According to rev-vdW-DF2, CsNaLiTaS4 (I-4) (at 1 GPa) has a mean atomic volume of 27 Å³/atom.
According to TPSS, FeRhAl2 (P4/mmm) has a net spin moment of 0.1 μB per atom.
At the DFT (r2SCAN) level, MnCo (Pmma) (at 4 GPa) shows a lattice constant a of 3.876 Å, a length of lattice vector b of 2.402 Å, a lattice parameter c of 4.268 Å, a density ρ of 9.516 g/cm³, a nearest-neighbor distance averaged over all atoms of 2.383 Å and a shortest Mn–X distance (X in the first shell) of 2.382 Å.
According to PET-OMat-S (machine-learned potential), vanadium aluminium carbide (R-3m) has a lowest optical-branch frequency at the BZ center (negative for an imaginary mode) of 172.9 cm-1.
According to DFT (PBEsol), InGa2AlSb4 (P-42m) (biaxially strained by +2% in the (001) plane, cell otherwise fixed) has a ΔE vs. the undeformed cell of 7.256 meV/atom and a direction-averaged in-plane stress σip (positive for tension) of 1.889 GPa.
At the r2SCAN+D3(BJ) level, silicon ditelluride (Ibam) (biaxially strained by +1.5% in the (001) plane, cell otherwise fixed) shows a nearest-neighbor distance averaged over all atoms of 2.523 Å, a shortest Si–X distance (X in the first shell) of 2.523 Å and a longest center-to-vertex distance in the Si coordination polyhedron of 2.523 Å.
At the PET-OMat-S (machine-learned potential) level, Ba3PCl3 (Pm-3m) shows a K0 of 29 GPa.
At the M11-L level, V3Ir (Fm-3m) shows a D(E) averaged from about 0.2 eV below to about 0.2 eV above EF of 0.527 states/eV per atom and an avg. Fermi velocity vF of 2.618 10⁵ m/s.